crystal & symmetry & case & method & remark & result \\
\hline
SiGe (F-43m) with a substitutional magnesium concentration of 1.5×10²¹ cm⁻³ (6.25% of the silicon sublattice) & - & ordered alloy, periodic dopants in charge state q = 0, undoped lattice parameters from r2SCAN, w/o SOC & HSE06 on r²SCAN geometries & not checked against measurements; its carriers are neither clearly free nor bound; the valence band edge is ill-defined & calculated mean energy of the in-gap dopant band (minority spin, VBM = 0) 0.20 eV; calculated lower edge of the spin-down (minority) in-gap impurity band relative to E$_{V}$ -0.04 eV; calculated highest energy of the dopant-induced gap band in the minority spin channel with respect to the VBM 0.71 eV; occupied fraction of the minority-spin impurity band in the gap 13 %; fraction of the minority-spin in-gap impurity band localized on Mg 5 %; degree of localisation of the minority-spin in-gap impurity band on the atoms neighbouring Mg 44 % \\
unsupported 6-cation-layer slab model of the rutile (P42/mnm) TiO$_{2}$ (101) surface & - & 2×1 cell, 3 O replaced by 2 N, done 1 times on each face per 50 Å² & r²SCAN on r²SCAN+rVV10 geometries & not checked against measurements; these methods wrongly put other TiO2 phases below rutile & energy relative to bulk rutile (P42/mnm) and free NH$_{3}$ and H$_{2}$O at 0 K 591.2 meV per cation \\
gaseous SiF(OMe) & - & name: fluoro(methoxo)silicon & G0W0@ωB97X-D3(BJ)//ωB97X-D3(BJ) & - & binding energy of occupied level 1, counted from the highest, with levels of like energy grouped 10.2 eV; binding energy of occupied level 2, counted from the highest, with levels of like energy grouped 12.0 eV; binding energy of occupied level 3, counted from the highest, with levels of like energy grouped 12.4 eV; binding energy of occupied level 4, counted from the highest, with levels of like energy grouped 15.2 eV; binding energy of occupied level 5, counted from the highest, with levels of like energy grouped 15.6 eV; binding energy of occupied level 6, counted from the highest, with levels of like energy grouped 16.3 eV \\
β-Si3N4(0001) with 6.0 NH2 and 6.0 NH per nm² & - & band of the Si-N stretch of NH2 bonded to Si (2 modes per cell) at the reacting site after the step N-H* + Si(nPr)Cl3 → N-Si(nPr)Cl2* + HCl, 1.5 nm² cell & DFT-PBEsol & not checked against measurements; the product may have lower forms & infrared intensity per cell for polarization perpendicular to the surface 26 km/mol \\
hydroxyl-terminated α-Al$_{2}$O$_{3}$(0001), 15.3 bridging OH per nm² & - & reaction O-H* + Ta(NtBu)(NEt2)3 → O-Ta(NtBu)(NEt2)2* + HNEt2 (first ligand exchange), cell cross-section 1.37 nm² parallel to the surface & RPBE//r²SCAN+rVV10 & r2SCAN+rVV10 missed its lab check on barriers & E$_{a}$,fwd, largest local-minimum-to-saddle rise 2.52 eV; transition-state energy relative to the separated reactants 3.16 eV; ΔE‡_rev, largest rise from a minimum to a saddle 0.24 eV \\
amorphous In-Zn-O with In:Zn = 1:5 & - & Zn atom (with a share of the trapped electrons; neighbours O at 1.98, 2.06 and 2.09 Å; nearest metal Zn at 2.60 Å; 1.67 Å from the defect) at an O vacancy (charge 0; the missing O was bonded to 1 In and 3 Zn; nearest metals Zn at 1.7 Å, Zn at 1.7 Å, Zn at 1.7 Å, In at 2.5 Å and In at 3.4 Å) & DFT-r2SCAN & such values missed their lab check; a learned potential made the glass & ⁶⁷Zn quadrupole coupling constant (C_Q) 14.6 MHz; EFG asymmetry parameter η 0.67 \\
intermediate of the gas-phase reaction Hf(CH3)2Cp2 + Si(OH)3(Si(OH)3) → Hf(Si(OH)3)(CH3)Cp2 + Si(OH)3(CH3) & - & singlet, whose only reacting bonds are the old Si-Si and the new Si-C; second reactant: a molecular model of an oxygen vacancy, which is an Si-Si bond; surface modeled: silica & ωB97X-D3(BJ) & - & scissile Hf–C bond distance 4.36 Å; Mayer bond index of the Hf-C bond that the reaction cleaves 0.00; internuclear distance R(Si-Si) of the bond that undergoes scission 2.32 Å; Mayer bond order of the Si-Si bond cleaved in the reaction 0.91; d(Hf–Si) for the bond formed by the reaction 4.64 Å; Hf–Si Mayer BO (bond made in the reaction) 0.00 \\
monoclinic hafnium dioxide & P2$_{1}$/c & Lu–F defect pair (Lu$_{\mathrm{Hf}}$–F$_{\mathrm{O}}$), charge -1, spin 1/2, on the O site with 3 Hf at a mean 2.08 Å, about C1 symmetry, nucleus: Hf with 7 O at 2.04 to 2.24 Å, 3.53 Å from the atom with the most spin & r²SCAN on HSE06 geometries & hardly checked against measurements for such a metal; the orbital term is left out, and may be large; the isotropic part lacks core polarization & isotropic hyperfine coupling constant of ¹⁷⁷Hf 9.99 MHz; ¹⁷⁷Hf anisotropic hyperfine parameter b (A∥ = a + 2b) -0.34 MHz \\
the reaction HCHO* → CH2* + O* on Ru(0001) precovered with 11.8 O per nm² & - & 1.02 nm² cell & rev-vdW-DF2 & not checked against measurements & reaction energy for separately adsorbed reactants and products 0.04 eV \\
cubic scandium trialuminide (Al$_{3}$Sc) & Pm$\bar{3}$m & Cu3Au-type structure, (111) biaxial tension, in-plane strains equal, out-of-plane direction relaxed & RPBE & - & average biaxial true stress at 0.8% equibiaxial strain 1.51 GPa; average biaxial true stress at 2% equibiaxial strain 3.46 GPa; average biaxial true stress at 4% equibiaxial strain 5.97 GPa; average biaxial true stress at 6% equibiaxial strain 7.90 GPa; average biaxial true stress at 8% equibiaxial strain 9.35 GPa; average biaxial true stress at 10% equibiaxial strain 10.4 GPa \\
gas-phase dissociation P(SMe)3⁺ → P(SMe)2⁺ + SMe & - & - & ωB97M-V//ωB97X-D3(BJ) & not checked against measurements & ΔE of dissociation at 0 K 1.50 eV \\
amorphous In-Zn-O with In:Zn = 2:1 & - & O atom (neighbours Zn at 2.05 Å (which has 4 O), In at 2.06 Å (4 O), In at 2.16 Å (6 O), In at 2.24 Å (5 O)), quenched structure 1, no defects, broadening of 1 eV, energy axis shifted so the ZnO peak matches experiment & LAK with a full core hole on r²SCAN geometries & not checked against measurements; a learned potential made the glass & O K-edge XAS peak cross-section (1st of 4 peaks) 0.66 Mb; O K-edge XANES peak height (absolute cross section, 2nd of 4 peaks) 0.86 Mb; oxygen K-edge X-ray absorption cross section at peak 3 of 4 0.85 Mb; oxygen K-edge X-ray absorption cross section at peak 4 of 4 0.39 Mb \\